Computed values

compound & case & theory & remark & estimated residual outward kinetic energy of ZnF2 after escape, for a recoil energy of 6.233 eV [eV] \\
\hline
fluorinated wurtzite ZnO(0001), with 5.6 bridging F per nm² & recoil ejection of ZnF from the surface, outward-normal kick to the whole ZnF group incl. shared ligands, 3 Zn-O, 1 Zn-F and 2 F-Zn bonds to the surface, Zn 1.10 Å below the highest atom, 1.08 nm² cell, 0 K & r²SCAN molecular dynamics & not checked against measurements; may be off, as the trajectory didn't conserve energy well & 0.13 \\